At the PBEsol+DMFT level, a film with its surfaces parallel to the (110) planes of Co₂AlSi (thickness t ≈ 8 Å (ordered-cell indices), In substitution at the outermost Al sites) shows a largest paramagnetic-state d-shell local moment at long times of 0.320 μ_B, a largest instantaneous d-electron local moment of 1.371 μ_B and a QP mass enhancement of 1.565.
According to PBEsol+DMFT, rutile VO₂ (space group P4₂/mnm, #136) has a largest paramagnetic-state d-shell local moment at long times of 0.646 μ_B and a largest instantaneous d-electron local moment of 1.572 μ_B.
According to PBEsol+DMFT, the (100) surface of LaCoPO (space group P4/nmm, #129) (d_slab = 5.8 Å) has a largest paramagnetic-state d-shell local moment at long times of 0.148 μ_B, a largest instantaneous d-electron local moment of 1.401 μ_B and a QP mass enhancement of 1.318.
At the PBEsol+DMFT level, lanthanum-site vanadium in perovskite LaNiO₃ (space group R3̄c, #167) (1-in-8 replacement) shows a largest paramagnetic-state d-shell local moment at long times of 0.929 μ_B and a largest instantaneous d-electron local moment of 1.486 μ_B.
According to PBEsol+DMFT, Fe₅Pt₄Pd (space group P4/mmm, #123) has a largest paramagnetic-state d-shell local moment at long times of 2.666 μ_B and a largest instantaneous d-electron local moment of 2.863 μ_B.
At the PBEsol+DMFT level, a freestanding sheet of MnPdO₄ (space group C2/m, #12) (1 monolayer) (remark: not the ground state) shows a largest paramagnetic-state d-shell local moment at long times of 2.951 μ_B and a largest instantaneous d-electron local moment of 3.155 μ_B.
According to PBEsol+DMFT, the (100) surface of SrNbIr (space group P4/nmm, #129) (d_slab = 6.8 Å) has a largest paramagnetic-state d-shell local moment at long times of 0.735 μ_B, a largest instantaneous d-electron local moment of 1.920 μ_B and a QP mass enhancement of 1.397.
At the PBEsol+DMFT level, Sn substituting for Cr in Cr2Si2O7 (space group C2/m) (1 in 6) (remark: not the ground state) shows a largest paramagnetic-state d-shell local moment at long times of 2.954 μ_B and a largest instantaneous d-electron local moment of 3.077 μ_B.
According to PBEsol+DMFT, magnesium-site indium (In_{Mg}) (site 2 of 2) in Mg₂ZrFeRh₄ (space group P4/mmm, #123) (1-in-8 replacement) has a largest paramagnetic-state d-shell local moment at long times of 3.010 μ_B and a largest instantaneous d-electron local moment of 3.130 μ_B.
According to PBEsol+DMFT, neutral antisite chromium on the platinum sublattice (Cr_{Pt}) (site 1 of 5) in MoCrPt₁₄ (space group P4/mmm, #123) (calculated in a cell of 32 atoms) has a largest paramagnetic-state d-shell local moment at long times of 3.722 μ_B and a largest instantaneous d-electron local moment of 3.918 μ_B.
According to PBEsol+DMFT, a (101) film of CoIn2 (about 8 Å thick, with Ir for the outermost Co) has a largest paramagnetic-state d-shell local moment at long times of 0.344 μ_B, a largest instantaneous d-electron local moment of 1.432 μ_B and a QP mass enhancement of 1.335.
At the PBEsol+DMFT level, the (101) surface of CaMnSb₂ (space group P4/nmm, #129) (d_slab = 7.9 Å) (remark: not the ground state) shows a largest paramagnetic-state d-shell local moment at long times of 3.069 μ_B and a largest instantaneous d-electron local moment of 3.309 μ_B.
According to PBEsol+DMFT, ε-FeSi-type NiSi has a largest paramagnetic-state d-shell local moment at long times of 0.039 μ_B and a largest instantaneous d-electron local moment of 0.964 μ_B.
According to PBEsol+DMFT, Sc₃Pd₂Cu (space group P4/mmm, #123) has a largest paramagnetic-state d-shell local moment at long times of 0.006 μ_B, a largest instantaneous d-electron local moment of 0.738 μ_B and a QP mass enhancement of 1.003.
According to PBEsol+DMFT, NbNi₄P₂ (space group P4₂/mnm, #136) has a largest paramagnetic-state d-shell local moment at long times of 0.128 μ_B, a largest instantaneous d-electron local moment of 1.745 μ_B and a QP mass enhancement of 1.281.
According to PBEsol+DMFT, the (100) surface of Mn₅ZnGa₂ (space group I4/mmm, #139) (d_slab = 3.8 Å) has a largest paramagnetic-state d-shell local moment at long times of 3.370 μ_B and a largest instantaneous d-electron local moment of 3.557 μ_B.
At the PBEsol+DMFT level, MnFe₇ (space group I4/mmm, #139) shows a largest paramagnetic-state d-shell local moment at long times of 2.434 μ_B and a largest instantaneous d-electron local moment of 2.972 μ_B.
According to PBEsol+DMFT, silicon-site antimony (Sb_{Si}) (site 3 of 4) in TiNi₃Si₄ (space group Pmc2₁, #26) (dopant: Sb, 6.25%) has a largest paramagnetic-state d-shell local moment at long times of 0.150 μ_B and a largest instantaneous d-electron local moment of 1.608 μ_B.
At the PBEsol+DMFT level, CaNbO₃ (space group R3c, #161) shows a largest paramagnetic-state d-shell local moment at long times of 0.250 μ_B, a largest instantaneous d-electron local moment of 1.498 μ_B and a QP mass enhancement of 1.309.
At the PBEsol+DMFT level, molybdenum-site tungsten (W_{Mo}) in ZrMo₂VS₈ (space group Imm2, #44) (1-in-4 replacement) shows a largest paramagnetic-state d-shell local moment at long times of 0.783 μ_B and a largest instantaneous d-electron local moment of 1.875 μ_B.
According to PBEsol+DMFT, Hf₄V₃Fe₃W₂ (space group R3̄m, #166) has a largest paramagnetic-state d-shell local moment at long times of 0.754 μ_B, a largest instantaneous d-electron local moment of 1.961 μ_B and a QP mass enhancement of 1.533.
At the PBEsol+DMFT level, HfVSe4 (space group P21/m) shows a largest paramagnetic-state d-shell local moment at long times of 0.977 μ_B, a largest instantaneous d-electron local moment of 2.002 μ_B and a QP mass enhancement of 1.825.
According to PBEsol+DMFT, the (101) surface of CaPd₂Au₄ (space group I4/mmm, #139) (d_slab = 8.4 Å) has a largest paramagnetic-state d-shell local moment at long times of 0.025 μ_B, a largest instantaneous d-electron local moment of 0.608 μ_B and a QP mass enhancement of 1.021.
According to PBEsol+DMFT, CrGaAl₂ (space group I4/mmm, #139) has a largest paramagnetic-state d-shell local moment at long times of 1.651 μ_B and a largest instantaneous d-electron local moment of 2.475 μ_B.